Simulation summary

Ag3O2(CO3)2 (P21/c) was studied in r²SCAN, where its nearest neighbours (C–O) equals 1.27 Å and its nearest neighbours (Ag–O) equals 2.00 Å.
orthorhombic zinc monoantimonide was studied in r²SCAN, where its mean electron effective mass equals 0.16 m_e. Measurements on it find an electron mass of 0.15 m_e (300 K).
Am₃TaO₆ (P2₁/c) was studied in r²SCAN, where its hole mass (at 10° from the normal to the bc plane) equals 14 m_e, its hole mass (along b) equals 21 m_e and its hole mass (at 10° from c) equals 28 m_e.
CaY₅Sb₆ (C2/m) was studied in r²SCAN+rVV10, where its states at the Fermi level per eV per atom of its element (Ca 3d) equals 0.11, its states at the Fermi level per eV per atom of its element (Y 4d) equals 0.13, its states at the Fermi level per eV per atom of its element (Sb 5s) equals 0.002 and its states at the Fermi level per eV per atom of its element (Sb 5p) equals 0.29.